| crystal | space group | case | method | Li-C bond length (4 nearest C atoms) [Å] | spring constant along the Li–C axis for each of the 4 nearest C atoms [eV/Å²] | Li-Si bond length (6 nearest Si atoms) [Å] | spring constant along the Li–Si axis for each of the 6 nearest Si atoms [eV/Å²] |
|---|---|---|---|---|---|---|---|
| 3C-silicon carbide | F-43m | Li at an interstitial site (Li_i), defect charge of +1 | r²SCAN | 1.89 | 5.1 | 2.26 | 4.9 |